Calculated properties

Calculations on CsMnCrF6 in P312 with vdW-DF-C09 yield a maximum spin magnetic moment on a single atom of 4.588 Bohr magnetons.
Calculations on monoclinic Y2VO5 in C2/c with DFT (PBEsol) yield a maximum spin magnetic moment on a single atom of 0.696 Bohr magnetons.